{"formula": "SrEuCu2S2F2", "sg": "P4mm", "xc": "r²SCAN+U", "mean spins with what they induce (Eu) [μB]": 6.99}
{"formula": "Ni2PdSe4", "sg": "Fd-3m", "xc": "DFT (r2SCAN)", "mean spins with what they induce (Ni) [μB]": 0.20}
{"formula": "TiVSn", "sg": "I4/mmm", "xc": "DFT (r2SCAN)", "remark": "With all its spins parallel, the crystal lies 75 meV per spin above this order in r2SCAN, which is far less than in the model. So its spins don't follow the model, and none of these values can be relied on", "mean spins with what they induce (V) [μB]": 1.27}
{"formula": "La2NiPdO6", "sg": "C2/m", "xc": "DFT (r2SCAN)", "mean spins with what they induce (Ni) [μB]": 1.91}